Simulation summary

formula; symmetry; system; theory; remark; ⁹¹Zr anisotropic hyperfine coupling constant b (A∥ = a + 2b) [MHz]
Hf1 O4 Zr1; Pc, no. 7; Y_Hf-Hᵢ pair, polar orthorhombic phase, Hf and Zr in alternate (001) planes, charge -1, spin 1/2, about C1 symmetry, nucleus: Zr with 7 O at 2.10 to 2.30 Å and 1 H at 2.57 Å, with the most spin; r2SCAN on HSE06 geometries; "hardly checked against measurements for such a metal; this charge is never the stable one; the orbital term is left out, and may be large; the isotropic part lacks core polarization; in a test radical the isotropic part was over 25% off the all-electron value"; -15.1